Relaxed structures from a DFT study of an O vacancy near the interface of Al-doped HfO2/SiO2 on Si(001)

They can include metastable forms and reference structures, such as a clean host or a free molecule. Learned potentials proposed many of the starting structures, and made any amorphous part.

A reaction's end (Al4H6Hf30O130Si122), relaxed in r2SCAN:
292
Lattice="10.8885 0 0 0 10.8885 0 1.0586 -0.7859 38.2747" pbc="T T T"
O 2.998 2.779 0.146
Si 9.419 9.175 0.291
Si 1.976 1.536 0.402
Si 9.974 4.231 0.468
Si 1.242 6.488 0.522
Si 6.478 0.75 0.558
Si 7.269 6.903 0.556
Si 4.831 9.916 0.639
Si 4.124 3.834 0.653
Si 0.247 2.591 1.674
Si 0.124 8.115 1.744
Si 8.336 10.758 1.696
Si 5.663 2.567 1.848
Si 8.43 5.347 1.845
Si 2.895 5.414 1.834
Si 5.707 8.108 1.829
Si 3.013 10.831 1.787
Si 9.738 1.253 3.035
Si 1.561 3.965 3.146
Si 7.042 3.97 3.142
Si 4.294 6.763 3.148
Si 1.575 9.451 3.063
Si 9.736 6.748 3.207
Si 7.077 9.417 3.212
Si 4.284 1.282 3.254
Si 0.217 -0.08 4.44
Si 8.416 2.616 4.476
Si 0.223 5.35 4.509
Si 5.664 5.361 4.478
Si 2.922 8.112 4.49
Si 5.679 10.789 4.543
Si 2.917 2.653 4.557
Si 8.393 8.071 4.587
Si 1.551 1.27 5.871
Si 7.045 1.282 5.865
Si 4.31 4.019 5.864
Si 9.744 3.993 5.869
Si 1.588 6.72 5.855
Si 7.004 6.703 5.897
Si 4.288 9.443 5.888
Si 9.776 9.457 5.862
Si 2.927 -0.076 7.243
Si 8.402 -0.081 7.214
Si 0.211 2.639 7.241
Si 5.669 2.648 7.213
Si 8.381 5.347 7.246
Si 2.957 5.375 7.218
Si 0.224 8.078 7.217
Si 5.645 8.076 7.25
Si 4.309 1.296 8.593
Si 9.736 1.27 8.592
Si 1.601 4.011 8.578
Si 7.013 3.99 8.601
Si 4.288 6.716 8.611
Si 9.746 6.734 8.601
Si 1.56 9.434 8.589
Si 7.033 9.46 8.579
Si 8.366 2.611 9.944
Si 11.141 5.375 9.941
Si 2.919 8.086 9.943
Si 5.688 -0.06 9.95
Si 11.078 -0.103 9.95
Si 2.944 2.652 9.963
Si 5.659 5.358 9.959
Si 8.376 8.108 9.963
Si 9.765 3.973 11.232
Si 1.567 1.249 11.28
Si 4.315 4.004 11.342
Si 1.583 6.749 11.347
Si 6.997 6.75 11.307
Si 4.296 9.453 11.254
Si 7.041 1.276 11.374
Si 9.712 9.472 11.369
Si 8.433 5.361 12.545
Si 2.959 -0.091 12.622
Si 11.066 2.585 12.615
Si 5.681 2.649 12.722
Si 2.982 5.401 12.692
Si 5.593 8.117 12.665
Si 11.094 8.119 12.708
Si 8.358 -0.082 12.809
Si 1.572 3.975 13.879
Si 4.297 1.252 14.031
Si 7.077 4.09 13.973
Si 9.707 6.721 13.988
Si 1.616 9.462 14.041
Si 4.299 6.755 14.137
Si 6.913 9.434 14.12
Si 9.748 1.3 14.158
Si 2.759 2.511 15.248
Si 10.93 5.121 15.189
Si 6.216 5.885 15.217
Si 7.892 7.602 15.187
Si 0.616 0.234 15.357
Si 8.63 3.022 15.359
Si 3.059 8.274 15.495
Si 5.267 10.533 15.471
O 1.657 1.416 15.791
O 9.81 4.08 15.759
O 4.172 9.395 15.941
H 3.377 3.181 16.418
O 0.873 5.611 16.491
H 8.247 7.918 16.589
O 7.946 2.684 16.808
O 6.026 5.417 16.773
O 11.207 10.411 16.799
O 5.71 0.369 16.861
O 2.362 7.696 16.88
Si 1.236 6.736 17.574
O 10.766 7.548 17.923
O 9.922 1.461 18.003
Si 10.636 0.032 18.214
Si 8.458 2.101 18.223
O 4.026 4.969 18.334
Si 5.544 5.51 18.293
Si 6.074 0.137 18.427
O 6.4 9.461 18.632
O 7.41 1.005 18.712
O 9.554 9.805 18.652
O 1.731 5.972 18.924
O 5.687 6.999 18.892
O 8.249 7.602 18.952
Si 9.737 8.227 18.967
O 6.421 4.514 19.198
O 0.869 0.184 19.388
O 8.619 3.195 19.428
Si 6.756 8.099 19.41
O 4.948 0.624 19.478
Si 2.898 4.983 19.488
O 2.388 3.448 19.805
Si 7.548 4.11 20.242
O 10.374 8.118 20.442
O 8.386 5.41 20.781
O 3.535 5.608 20.839
Si 0.632 0.631 20.948
O 9.845 0.917 20.998
O 6.681 8.274 21.008
H 10.112 3.177 21.148
Si 2.135 2.669 21.238
O 7.055 0.165 21.313
Hf 5.032 0.682 21.456
O 6.847 3.312 21.474
Si 8.527 0.486 21.83
O 3.493 2.03 21.917
O 0.892 10.26 21.967
O 10.089 3.41 22.087
O 1.747 3.901 22.235
Si 8.939 5.871 22.22
O 1.924 7.804 22.165
O 4.019 10.108 22.161
Hf 10.859 8.386 22.282
Al 7.497 8.7 22.45
H 9.606 2.698 22.547
O 10.568 5.948 22.456
Hf 3.027 6.274 22.604
O 8.741 7.445 22.636
O 8.939 9.917 22.583
O 8.341 1.506 23.11
Al 11.384 4.568 23.258
O 8.15 4.92 23.285
O 5.559 1.437 23.365
Hf 6.843 2.988 23.447
O 4.212 7.591 23.431
Hf 2.862 9.349 23.524
O 6.849 9.038 24.044
O 1.814 5.633 24.114
O 0.763 8.719 24.236
O 5.103 3.758 24.346
Hf 3.825 2.002 24.442
O 2.628 0.327 24.532
O 10.383 3.9 24.582
Hf 8.672 -0.185 24.667
O 10.379 0.762 24.675
O 2.212 3.151 24.914
Hf 5.53 7.932 25.199
Hf 8.675 5.166 25.281
O 6.88 6.203 25.293
O 7.546 3.441 25.37
O 3.89 9.234 25.353
Hf 11.262 2.275 25.524
O 10.178 6.33 25.736
O 7.595 0.887 25.79
O 4.239 6.229 25.762
Hf 2.431 5.09 26.008
Hf 11.024 8.145 26.039
O 9.316 9.352 26.01
Hf 5.63 4.738 26.146
O 4.314 1.405 26.31
Hf 2.951 -0.211 26.657
O 1.498 1.344 26.91
O 3.866 4.011 26.968
O 1.495 6.709 27.003
O 6.276 8.497 26.993
O 0.92 4.177 27.099
O 1.455 9.285 27.114
Hf 8.052 2.243 27.17
O 10.043 2.265 27.207
O 8.654 4.682 27.355
O 6.248 3.223 27.558
O 6.101 5.854 27.883
O 9.954 7.648 27.851
Hf 10.425 5.639 27.998
Hf 8.698 9.264 28.019
O 3.848 9.058 28.186
O 7.934 0.351 28.291
Hf 4.407 2.409 28.294
O 3.138 0.735 28.54
Hf 0.958 2.543 28.545
Hf 2.062 7.941 28.636
Hf 5.607 7.679 28.709
O 3.625 6.61 29.015
O 10.205 9.973 29.048
O 2.729 3.301 29.203
Hf 7.094 4.7 29.174
O 7.625 8.249 29.335
O 7.945 2.811 29.42
O 5.434 0.917 29.466
O 10.827 4.067 29.471
O 11.655 6.563 29.597
O 5.204 3.88 29.802
O 8.923 5.751 29.767
Hf 3.872 -0.573 29.888
Hf 7.403 1.046 30.059
O 1.881 9.442 30.101
Hf 3.581 4.998 30.193
O 11.711 1.461 30.309
O 6.456 6.3 30.438
O 5.056 8.678 30.467
Al 8.083 7.081 30.733
Hf 10.95 -0.464 30.754
Hf 10.926 5.335 31.045
O 8.917 0.162 31.12
O 1.963 4.839 31.454
O 3.815 -0.056 31.777
O 6.563 0.32 31.823
O 4.041 6.121 31.79
Al 1.217 2.166 31.92
O 9.466 6.601 32.046
O 7.484 8.243 31.992
Hf 5.431 7.61 32.244
O 10.094 9.147 32.236
O 10.876 3.44 32.353
O 0.931 7.053 32.529
O 11.464 0.627 32.642
Si 5.145 0.013 32.652
O 2.746 2.467 32.659
Hf 7.966 10.02 32.74
Si 10.376 7.682 32.908
O 7.273 3.44 33.135
Hf 2.556 6.007 33.239
O 6.273 6.05 33.208
O 5.661 9.476 33.225
O 3.525 7.986 33.349
O 5.109 1.378 33.495
O 4.682 3.924 33.532
O 9.155 1.402 33.596
Si 3.938 2.483 33.726
Si 6.187 4.554 33.743
Si 10.682 0.919 34.041
Si 10.95 3.706 34.022
Si 8.289 2.711 34.199
O 1.058 4.911 34.204
O 10.109 7.959 34.504
O 11.406 2.241 34.644
O 9.415 3.841 34.555
O 3.477 -0.451 34.666
O 7.61 -0.479 34.674
Si 3.211 8.845 34.705
O 10.661 -0.366 34.996
O 3.475 5.847 34.998
O 1.628 8.615 34.977
O 3.511 2.108 35.26
O 6.609 4.579 35.291
O 7.485 2.044 35.42
Si 11.019 8.985 35.436
Si 7.077 0.514 35.839
Si 3.881 0.625 35.848
O 4.047 8.208 35.931
O 5.47 0.452 36.154
Si 3.909 6.63 36.322
Si 6.376 4.94 36.823
O 5.311 6.142 36.953
O 10.87 8.872 37.031
O 2.912 0.233 37.105
O 7.852 0.22 37.232
H 10.374 2.897 37.528
O 7.76 5.407 37.48
O 2.806 6.509 37.484
H 5.612 8.814 37.497
O 5.849 3.616 37.561
O 1.26 4.558 38.253
O 9.39 7.217 38.264

A reaction's end (Al4H6Hf30O130Si122), relaxed in r2SCAN:
292
Lattice="10.8885 0 0 0 10.8885 0 1.0586 -0.7859 38.2747" pbc="T T T"
O 2.995 2.775 0.139
Si 9.42 9.178 0.269
Si 1.977 1.531 0.406
Si 9.974 4.237 0.46
Si 1.243 6.49 0.515
Si 6.487 0.755 0.552
Si 4.122 3.834 0.633
Si 7.274 6.906 0.557
Si 4.837 9.923 0.631
Si 0.248 2.598 1.665
Si 0.126 8.124 1.727
Si 8.345 10.762 1.683
Si 5.667 2.577 1.832
Si 2.9 5.418 1.819
Si 8.439 5.355 1.842
Si 5.711 8.117 1.821
Si 3.022 10.837 1.786
Si 9.74 1.262 3.022
Si 1.576 9.459 3.049
Si 1.565 3.974 3.133
Si 7.043 3.98 3.128
Si 4.296 6.77 3.132
Si 4.291 1.295 3.244
Si 9.743 6.761 3.197
Si 7.083 9.427 3.201
Si 0.222 -0.068 4.424
Si 5.688 -0.086 4.529
Si 8.419 2.628 4.458
Si 2.922 2.666 4.543
Si 0.23 5.363 4.494
Si 5.668 5.373 4.462
Si 2.925 8.123 4.471
Si 8.399 8.084 4.575
Si 7.051 1.298 5.848
Si 4.314 4.034 5.848
Si 9.746 4.007 5.848
Si 1.593 6.737 5.837
Si 9.781 9.474 5.846
Si 1.554 1.283 5.854
Si 7.007 6.717 5.88
Si 4.291 9.457 5.865
Si 2.932 -0.062 7.221
Si 8.41 -0.06 7.194
Si 0.214 2.656 7.218
Si 5.675 2.664 7.194
Si 2.963 5.397 7.197
Si 8.385 5.362 7.226
Si 0.231 8.097 7.197
Si 5.647 8.093 7.227
Si 1.603 4.035 8.547
Si 7.035 9.482 8.549
Si 4.312 1.313 8.569
Si 9.741 1.29 8.573
Si 7.016 4.009 8.582
Si 4.293 6.737 8.591
Si 9.752 6.753 8.575
Si 1.566 9.453 8.57
Si 11.088 -0.079 9.928
Si 5.692 -0.042 9.926
Si 8.372 2.634 9.924
Si 2.948 2.681 9.925
Si 5.661 5.378 9.938
Si 11.149 5.398 9.914
Si 2.925 8.106 9.926
Si 8.379 8.132 9.924
Si 1.576 1.29 11.245
Si 9.772 4.002 11.205
Si 4.304 9.474 11.235
Si 7.041 1.3 11.347
Si 4.31 4.025 11.316
Si 1.591 6.765 11.327
Si 7.005 6.779 11.269
Si 9.712 9.49 11.331
Si 8.441 5.402 12.508
Si 2.977 -0.036 12.581
Si 11.075 2.619 12.587
Si 5.604 8.128 12.639
Si 5.68 2.678 12.692
Si 2.982 5.414 12.682
Si 11.089 8.137 12.669
Si 8.363 -0.062 12.767
Si 1.567 3.998 13.883
Si 7.075 4.136 13.919
Si 4.313 1.288 14.022
Si 9.71 6.744 13.969
Si 1.609 9.519 13.954
Si 9.744 1.333 14.107
Si 4.318 6.76 14.119
Si 6.927 9.454 14.08
Si 2.754 2.522 15.243
Si 10.906 5.135 15.188
Si 6.247 5.906 15.225
Si 7.902 7.637 15.168
Si 0.6 0.259 15.303
Si 8.603 3.044 15.296
Si 3.056 8.333 15.364
Si 5.292 10.547 15.437
O 1.655 1.415 15.775
O 9.781 4.089 15.751
O 4.174 9.42 15.855
H 3.36 3.183 16.425
O 0.823 5.656 16.5
H 8.249 7.965 16.57
O 7.833 2.673 16.693
O 2.285 7.812 16.717
O 11.132 10.435 16.738
O 6.166 5.412 16.793
O 5.735 0.29 16.865
Si 1.181 6.891 17.459
O 10.711 7.686 17.807
O 9.793 1.49 17.881
Si 10.504 0.074 18.113
Si 8.339 2.149 18.135
O 4.01 5.211 18.185
Si 5.582 5.569 18.277
Si 6.059 0.098 18.446
O 9.468 9.844 18.631
O 7.313 1.083 18.72
O 6.523 9.47 18.717
O 1.737 6.31 18.86
O 5.738 7.051 18.871
Si 9.735 8.272 18.945
O 8.298 7.556 18.969
O 0.7 0.291 19.331
O 8.524 3.284 19.272
O 6.273 4.542 19.306
Si 2.914 5.334 19.354
O 4.877 0.492 19.458
Si 6.829 8.082 19.457
O 2.319 3.809 19.618
Si 7.495 4.078 20.237
O 10.422 8.19 20.403
O 3.552 5.862 20.733
O 8.354 5.331 20.836
Si 11.207 0.647 20.851
O 9.618 0.99 21.016
H 1.053 2.046 20.953
Si 2.382 3.12 21.057
O 6.794 8.164 21.067
O 6.927 0.166 21.33
Hf 4.934 0.651 21.445
O 3.477 2.064 21.398
O 6.872 3.201 21.463
Si 8.37 0.433 21.91
O 0.762 10.429 21.914
O 1.835 7.881 22.142
O 2.094 4.179 22.215
Hf 10.852 8.581 22.25
O 3.918 10.093 22.183
Si 9.058 5.613 22.261
O 10.595 5.243 22.433
Hf 2.885 6.304 22.549
Al 7.642 8.444 22.517
O 8.89 9.831 22.539
O 8.999 7.247 22.669
H 10.254 2.3 22.907
O 11.183 2.406 23.143
O 8.18 1.334 23.261
O 8.153 4.755 23.329
O 5.294 1.517 23.386
Hf 6.788 2.943 23.451
Al 0.749 4.21 23.511
O 4.107 7.539 23.477
Hf 2.863 9.374 23.634
O 6.94 8.883 24.07
O 1.76 5.702 24.186
O 0.753 8.769 24.225
O 5.119 3.814 24.32
O 2.676 0.394 24.599
Hf 8.424 -0.358 24.783
O 10.206 0.42 24.842
Hf 3.826 2.159 24.809
O 2.056 3.261 24.767
O 10.371 3.942 24.903
Hf 5.475 7.802 25.204
Hf 11.176 2.036 25.346
Hf 8.715 5.054 25.342
O 6.853 6.137 25.274
O 7.477 3.381 25.415
O 3.88 9.209 25.387
O 7.506 0.832 25.91
O 4.234 6.167 25.851
Hf 2.405 5.122 26.022
Hf 11.027 8.169 26.038
O 9.979 6.414 26.056
Hf 5.663 4.689 26.159
O 9.187 9.193 26.152
O 4.444 1.249 26.477
O 3.84 3.721 26.649
Hf 2.958 -0.241 26.716
O 1.593 1.466 26.78
O 1.575 6.827 26.87
O 6.079 8.428 26.971
O 1.38 9.391 27.073
Hf 8.057 2.239 27.228
O 10.063 2.204 27.16
O 0.956 4.332 27.279
O 8.612 4.564 27.41
O 6.22 3.216 27.623
O 6.072 5.827 27.892
Hf 10.387 5.648 28.068
O 10.405 7.834 28.142
O 3.723 9.09 28.203
Hf 8.913 9.367 28.166
O 7.925 0.336 28.357
Hf 4.385 2.373 28.351
Hf 0.916 2.544 28.479
O 3.029 0.753 28.608
Hf 1.903 7.958 28.617
Hf 5.527 7.657 28.698
O 10.36 -0.539 29.007
O 3.58 6.641 28.958
O 2.716 3.352 29.098
Hf 7.047 4.689 29.199
O 7.727 8.266 29.29
O 5.376 0.917 29.518
O 7.894 2.797 29.481
O 10.728 3.978 29.528
O 0.924 6.346 29.616
O 8.921 5.778 29.724
O 5.122 3.938 29.81
Hf 3.79 -0.587 29.921
Hf 7.362 1.028 30.105
Hf 3.457 5.028 30.148
O 1.82 9.426 30.154
O 0.893 1.556 30.345
O 6.459 6.34 30.422
O 5.049 8.693 30.443
Al 8.096 7.109 30.699
Hf 10.998 -0.353 30.806
O 8.904 0.14 31.143
Hf 10.916 5.24 31.075
O 1.953 4.684 31.52
O 3.986 6.127 31.748
O 3.801 -0.095 31.821
O 6.552 0.282 31.857
Al 1.248 2.274 31.942
O 9.484 6.603 32.002
O 7.486 8.238 31.98
Hf 5.416 7.593 32.214
O 10.142 9.142 32.204
O 10.833 3.461 32.435
O 0.948 6.992 32.526
Si 5.135 -0.026 32.689
O 11.47 0.707 32.659
O 2.76 2.435 32.738
Hf 7.976 9.992 32.752
Si 10.407 7.673 32.87
O 7.287 3.445 33.146
O 6.247 6.036 33.178
O 5.654 9.43 33.244
Hf 2.566 5.958 33.26
O 3.523 7.954 33.351
O 5.122 1.345 33.527
O 9.156 1.418 33.629
O 4.696 3.904 33.565
Si 6.192 4.552 33.746
Si 3.964 2.46 33.776
Si 10.687 0.945 34.064
Si 10.933 3.72 34.106
Si 8.282 2.716 34.23
O 1.06 4.91 34.276
O 10.118 7.957 34.465
O 9.395 3.847 34.632
O 3.483 -0.468 34.675
O 7.613 -0.491 34.681
O 11.391 2.252 34.717
Si 3.218 8.825 34.7
O 10.672 -0.373 34.974
O 3.501 5.828 35.009
O 1.634 8.599 34.972
O 3.544 2.089 35.311
O 6.632 4.612 35.288
O 7.448 2.039 35.427
Si 11.022 8.977 35.41
Si 7.076 0.5 35.844
Si 3.891 0.593 35.871
O 4.057 8.199 35.929
O 5.477 0.406 36.183
Si 3.922 6.625 36.327
Si 6.382 4.941 36.824
O 5.321 6.144 36.973
O 10.861 8.866 37.006
O 2.913 0.202 37.121
O 7.872 0.221 37.23
H 10.367 2.904 37.524
O 5.841 3.609 37.536
O 7.765 5.39 37.495
O 2.809 6.512 37.48
H 5.614 8.815 37.493
O 1.26 4.563 38.244
O 9.388 7.22 38.254

A reaction's end (Al4H6Hf30O130Si122), relaxed in r2SCAN:
292
Lattice="10.8885 0 0 0 10.8885 0 1.0586 -0.7859 38.2747" pbc="T T T"
O 2.993 2.775 0.137
Si 9.418 9.176 0.277
Si 1.972 1.531 0.401
Si 9.971 4.234 0.459
Si 1.238 6.489 0.514
Si 6.483 0.755 0.552
Si 4.118 3.836 0.633
Si 7.271 6.906 0.558
Si 4.834 9.922 0.63
Si 0.243 2.593 1.664
Si 0.12 8.117 1.732
Si 8.338 10.759 1.686
Si 5.661 2.574 1.832
Si 2.893 5.414 1.821
Si 8.434 5.35 1.841
Si 5.706 8.113 1.821
Si 3.015 10.831 1.78
Si 9.736 1.255 3.024
Si 1.559 3.966 3.134
Si 7.039 3.973 3.13
Si 4.291 6.764 3.134
Si 1.573 9.452 3.05
Si 4.284 1.287 3.242
Si 9.737 6.752 3.2
Si 7.077 9.42 3.203
Si 0.215 -0.078 4.426
Si 8.412 2.617 4.461
Si 2.914 2.655 4.544
Si 0.222 5.352 4.497
Si 5.661 5.363 4.465
Si 2.918 8.113 4.476
Si 5.678 10.793 4.53
Si 8.39 8.073 4.577
Si 4.306 4.021 5.85
Si 1.586 6.722 5.841
Si 9.774 9.46 5.849
Si 1.547 1.27 5.857
Si 7.043 1.286 5.85
Si 9.739 3.994 5.853
Si 7 6.705 5.884
Si 4.284 9.445 5.87
Si 2.922 -0.077 7.226
Si 8.399 -0.077 7.197
Si 0.205 2.639 7.223
Si 5.665 2.649 7.198
Si 8.376 5.346 7.231
Si 2.953 5.377 7.202
Si 0.221 8.079 7.201
Si 5.639 8.078 7.233
Si 4.304 1.295 8.575
Si 9.731 1.272 8.577
Si 1.595 4.012 8.556
Si 7.007 3.992 8.586
Si 4.283 6.717 8.595
Si 9.743 6.735 8.581
Si 1.556 9.433 8.574
Si 7.027 9.464 8.557
Si 5.681 -0.062 9.932
Si 11.074 -0.103 9.931
Si 8.359 2.612 9.927
Si 2.938 2.654 9.937
Si 5.649 5.357 9.943
Si 11.137 5.376 9.921
Si 2.914 8.084 9.93
Si 8.368 8.111 9.935
Si 9.758 3.978 11.209
Si 4.294 9.449 11.242
Si 1.564 1.253 11.254
Si 4.301 4.002 11.323
Si 1.581 6.743 11.333
Si 6.99 6.757 11.279
Si 9.702 9.468 11.342
Si 7.029 1.278 11.354
Si 8.424 5.373 12.514
Si 2.958 -0.081 12.597
Si 11.06 2.588 12.585
Si 5.667 2.651 12.701
Si 2.974 5.392 12.687
Si 5.588 8.106 12.653
Si 11.082 8.112 12.679
Si 8.347 -0.087 12.777
Si 1.557 3.967 13.871
Si 7.061 4.108 13.932
Si 4.291 1.256 14.023
Si 9.697 6.719 13.967
Si 1.606 9.465 13.992
Si 9.735 1.303 14.11
Si 4.304 6.737 14.136
Si 6.909 9.432 14.097
Si 2.736 2.495 15.242
Si 10.901 5.108 15.173
Si 6.233 5.882 15.236
Si 7.894 7.61 15.174
Si 0.59 0.225 15.305
Si 8.6 3.019 15.298
Si 3.046 8.276 15.437
Si 5.262 10.523 15.449
O 9.778 4.066 15.74
O 1.637 1.389 15.773
O 4.159 9.388 15.895
H 3.343 3.16 16.421
O 0.836 5.613 16.474
H 8.256 7.937 16.572
O 7.846 2.662 16.706
O 11.13 10.387 16.73
O 6.125 5.41 16.805
O 2.329 7.717 16.812
O 5.696 0.314 16.861
Si 1.213 6.766 17.522
O 9.81 1.45 17.869
O 10.752 7.584 17.88
Si 10.542 0.043 18.122
Si 8.371 2.127 18.137
O 4.037 5.059 18.266
Si 5.574 5.544 18.305
Si 6.046 0.125 18.435
O 9.508 9.805 18.633
O 7.329 1.066 18.707
O 6.46 9.48 18.699
O 1.729 6.049 18.879
O 5.703 7.044 18.876
O 8.275 7.569 18.962
Si 9.743 8.232 18.954
O 0.769 0.284 19.288
O 8.57 3.26 19.277
O 6.358 4.573 19.316
Si 2.913 5.078 19.422
Si 6.797 8.094 19.434
O 4.885 0.573 19.463
O 2.415 3.546 19.724
Si 7.571 4.092 20.237
O 10.415 8.156 20.421
Si 11.407 0.867 20.787
O 8.45 5.338 20.825
O 3.53 5.718 20.775
O 9.727 1.045 20.959
O 6.767 8.218 21.042
Si 2.113 2.779 21.141
O 6.996 0.244 21.325
Hf 4.97 0.698 21.438
O 6.927 3.234 21.47
Si 8.47 0.513 21.837
O 3.414 2.023 21.811
O 0.789 -0.352 21.904
O 1.866 7.937 22.12
O 1.822 4.006 22.187
Hf 10.868 8.687 22.215
O 4.004 10.104 22.181
Si 9.055 5.709 22.273
Hf 2.879 6.322 22.513
Al 7.634 8.539 22.47
O 8.932 9.901 22.52
O 10.593 5.419 22.555
O 8.951 7.333 22.652
H 11.423 1.045 23.101
O 8.346 1.417 23.221
H 10.11 1.885 23.171
O 11.09 1.963 23.249
O 8.141 4.822 23.316
O 5.468 1.467 23.363
Hf 6.849 2.965 23.45
O 4.119 7.546 23.429
Al 0.766 4.37 23.568
Hf 2.89 9.356 23.568
O 6.94 8.951 24.037
O 1.845 5.719 24.185
O 0.741 8.79 24.197
O 5.105 3.767 24.345
O 2.57 0.371 24.527
Hf 3.781 2.078 24.466
Hf 8.42 -0.333 24.764
O 2.065 3.252 24.807
O 10.369 3.88 24.771
O 10.192 0.442 25.035
Hf 5.497 7.85 25.18
Hf 8.711 5.105 25.316
O 6.889 6.165 25.279
O 3.918 9.267 25.336
O 7.527 3.405 25.399
Hf 11.171 2.082 25.509
O 4.274 6.233 25.79
O 7.454 0.846 25.866
O 10.072 6.384 25.984
Hf 11.023 8.199 26.013
Hf 5.652 4.717 26.146
Hf 2.443 5.171 26.073
O 9.149 9.167 26.105
O 4.293 1.447 26.289
Hf 2.966 -0.195 26.669
O 1.544 1.463 26.897
O 3.855 3.999 26.932
O 1.608 6.872 26.862
O 6.11 8.465 26.95
O 1.397 9.422 27.039
Hf 8.021 2.243 27.202
O 10.029 2.287 27.225
O 0.945 4.351 27.264
O 8.61 4.641 27.391
O 6.226 3.226 27.587
O 6.089 5.859 27.879
Hf 10.372 5.683 28.061
O 10.359 7.835 28.077
Hf 8.877 9.366 28.126
O 3.746 9.106 28.169
O 7.932 0.359 28.326
Hf 4.372 2.442 28.314
O 3.136 0.754 28.535
Hf 0.9 2.604 28.551
Hf 1.933 7.999 28.599
Hf 5.539 7.683 28.675
O 10.333 -0.597 29.015
O 3.585 6.675 28.958
O 2.7 3.327 29.194
Hf 7.06 4.723 29.183
O 7.707 8.284 29.277
O 7.899 2.826 29.45
O 5.412 0.956 29.492
O 10.725 4.035 29.546
O 0.907 6.41 29.603
O 8.918 5.817 29.719
O 5.137 3.963 29.789
Hf 3.838 -0.559 29.892
Hf 7.377 1.058 30.086
Hf 3.483 5.058 30.144
O 1.847 9.468 30.125
O 0.878 1.545 30.352
O 6.46 6.359 30.42
O 5.066 8.719 30.425
Al 8.093 7.134 30.696
Hf 10.992 -0.363 30.799
O 8.912 0.169 31.136
Hf 10.94 5.303 31.087
O 1.967 4.764 31.518
O 4.006 6.157 31.742
O 3.812 -0.052 31.789
O 6.56 0.328 31.844
Al 1.241 2.252 31.956
O 9.483 6.627 32.011
O 7.49 8.268 31.97
Hf 5.427 7.619 32.207
O 10.132 9.165 32.213
O 10.856 3.476 32.417
O 0.947 7.035 32.526
Si 5.14 0.014 32.668
O 11.471 0.697 32.668
O 2.757 2.468 32.725
Hf 7.972 10.028 32.744
Si 10.4 7.7 32.883
O 7.287 3.467 33.144
O 6.255 6.064 33.18
O 5.661 9.468 33.22
Hf 2.573 5.996 33.252
O 3.532 7.982 33.35
O 5.12 1.376 33.518
O 9.159 1.435 33.624
O 4.694 3.933 33.553
Si 6.193 4.577 33.743
Si 3.961 2.49 33.767
Si 10.686 0.958 34.07
Si 10.943 3.74 34.088
Si 8.286 2.738 34.224
O 1.06 4.94 34.256
O 10.116 7.978 34.477
O 9.403 3.868 34.612
O 7.611 -0.465 34.675
O 3.491 -0.446 34.667
O 11.398 2.272 34.703
Si 3.219 8.849 34.701
O 10.666 -0.35 34.995
O 3.501 5.848 35.004
O 1.633 8.628 34.966
O 3.54 2.113 35.3
O 6.625 4.626 35.287
O 7.461 2.061 35.428
Si 11.023 8.997 35.422
Si 7.079 0.523 35.843
Si 3.891 0.617 35.864
O 4.047 8.215 35.933
O 5.478 0.436 36.175
Si 3.917 6.639 36.328
Si 6.375 4.951 36.825
O 5.317 6.157 36.97
O 10.868 8.871 37.016
O 2.911 0.217 37.108
O 7.869 0.231 37.229
H 10.366 2.901 37.52
O 5.829 3.618 37.533
O 7.76 5.393 37.494
O 2.803 6.513 37.478
H 5.615 8.818 37.49
O 1.257 4.56 38.241
O 9.386 7.219 38.252
